DFT results

1. orthorhombic Zn2GeO4 (space group Pbam): r²SCAN, averaged at 300 K avg. mh* 2.261 m_0
2. tetragonal ordered FrBaAs0.5P0.5 (space group P4mm): r²SCAN+rVV10 average volume per atom 43.7 Å^3/atom
3. Ge2AsS2 (space group C2/m): HSE06 hybrid DFT computed electronic band gap 1.36 eV
4. Ba2TiSnO6 (space group P4mm): an independent-particle absorption spectrum (r²SCAN, shifted to G0W0's gap) Δn(230 nm) 0.205, index of refraction n for 230 nm light 2.68, computed absorption onset relative to the band gap 0.80 eV